AuCu, (110) slab, about 10 Å thick, with Ni for the outermost Au by PBEsol (remark: doubtful) => density of states within about 0.2 eV of the Fermi level 0.484 states/eV per atom